the gas-phase dissociative ionization e⁻ + SiMe2(NCO) → SiMe(NCO) + CH3⁺ + 2 e⁻ was studied in CCSD(T)//ωB97X-D3(BJ) (remark: not checked against measurements), where its thermochemical onset at 0 K equals 12.18 eV. Within ωB97M(2)//PBE0-D3(BJ), the gas-phase reaction SiMe3(CF3) → SiMe3 + CF3 is found to have a BDE at 298 K of 396.2 kJ mol⁻¹. Within PBE0-D3(BJ), the gas-phase reaction [Y(iBu)3]2 → 2 Y(iBu)3 (remark: not checked against measurements) is found to have an enthalpy change of dissociation at 298 K of 196.7 kJ mol⁻¹ and a ΔS of reaction at T = 298 K and p = 1 bar of 210 J/(mol K). the reaction TiBr* + H* → Ti* + HBr* on Si-terminated C49-TiSi2(021) (axes a < c < b) was studied in r2SCAN+rVV10//rev-vdW-DF2 (remark: this method puts whole depositions too far uphill), where its energy of reaction with all species adsorbed separately equals 2.57 eV. Within PBEsol ΔSCF on HSE06 geometries, a Si atom (bonded to 1 O at 1.64 Å and 3 Si at 2.36 to 2.40 Å; 2.3 Å into the Si from the interface) in a stack of model structure 2 for the SiO<sub>2</sub>-on-Si(001) system (remark: atoms' shifts narrowly missed their lab check; one small model of the interface; the frozen core made Si's shifts 12% too large in test molecules) is found to have a Si 2p core-electron binding energy shift (ΔCEBE), with the average inside the silicon set to zero of 0.78 eV, a ΔE<sub>B</sub>(Si 2p, initial state) relative to the Si interior mean of 0.50 eV and a final-state term of ΔE<sub>B</sub>(Si 2p) relative to the mean line in the Si interior of 0.28 eV. The reaction AsHC(CH3)3* → AsH* + H* + CH2C(CH3)2(g) (β-hydride elimination; the group's β H atom goes to a surface Si atom that is two bonds from its site) at the two atoms of one dimer (Si-AsHC(CH3)3 and Si-H) on otherwise bare Si(001)-(2×1) (2.36 nm² surface cell) was studied in r2SCAN+rVV10 (remark: not checked against measurements; a bare dimer is flat rather than buckled in some state), where its activation energy equals 1.40 eV and its reverse activation energy from the adsorbed products equals 0.53 eV. Within harmonic transition-state theory on RPBE//rev-vdW-DF2, SiH<sub>3</sub>N(C(CH<sub>3</sub>)(NCH(CH<sub>3</sub>)<sub>2</sub>))(CH(CH<sub>3</sub>)<sub>2</sub>)* → iPr-amd* + SiH<sub>3</sub>* on the Ni-terminated δ-Ni<sub>2</sub>Si(100) surface (axes b < a < c) (iPr-amd: N,N'-diisopropylacetamidinate) (remark: it probably has a faster way to split) is found to have a log10 of the forward rate constant in s⁻¹ at 200 °C of -0.4, a log10 of the forward rate constant in s⁻¹ at 300 °C of 1.8, a log10 of the forward rate constant in s⁻¹ at 400 °C of 3.4, a log10 of the reverse rate coefficient in s⁻¹ per surface site at 300 °C, for unit coverages of the reacting species of -3.0 and a log10 of the reactive sticking coefficient at 300 °C of -12.3. gaseous NiCp2 was studied in ωB97M-V//ωB97X-D3(BJ), where its ground-state spin multiplicity equals 3. Within r2SCAN+rVV10, the reaction In(HCOO)2* + F* + HCOOH(g) → In(HCOO)3* + HF(g) at a top In atom (originally bonded to 3 O and 3 F) on fluorinated bixbyite In<sub>2</sub>O<sub>3</sub>(111) with 3.4 F/nm² (1.78 nm² surface cell) (remark: not checked against measurements; a state may be metastable) is found to have a ligand-uptake reaction energy of 0.00 eV. Within rev-vdW-DF2//r2SCAN+rVV10, the removal of one surface atom as Cu(g) on initially unpassivated copper (111) surface with fluorine adsorbed to an areal density of 13.7 atoms/nm² (0.66 nm² surface cell) (remark: not checked against measurements; a rebuilt layer, which a real surface needn't reach; an upper bound) is found to have an energy required for removal at the least strongly held site found, any ligands being taken from the surface of 3.83 eV. Within transition-state theory on rev-vdW-DF2//r2SCAN+rVV10, MoCl5 adsorbed on a full inhibitor layer of bis(dimethylamino)dimethylsilane (bound by SiMe2(NMe2)2 + H* → SiC4H12N* + C2H7N; 1.8 per nm²), less one molecule per cell, on amorphous Al2O3 with 7.2 OH per nm² (1.11 nm² cell) (remark: not checked against measurements; one patch of a glass that a learned potential made; the slab has a lower form; with estimated vibrations) is found to have a k<sub>B</sub> T² d ln k<sub>des</sub>/dT for molecular desorption at 400 °C of 1.51 eV, a 250 °C rate constant for desorption as the intact molecule, as log10(k/s⁻¹) of 3.4, a 400 °C rate constant for desorption as the intact molecule, as log10(k/s⁻¹) of 6.7 and a 550 °C rate constant for desorption as the intact molecule, as log10(k/s⁻¹) of 8.7. F segregated at the Σ9 (221)[1-10] symmetric tilt grain boundary in fcc Ir (one solute per 0.89 nm² of GB, occupying the Ir site that is most compressed) was studied in r2SCAN meta-GGA (remark: this method missed its lab check), where its solute binding energy relative to a substitutional site in bulk Ir, negative if bound equals -0.43 eV.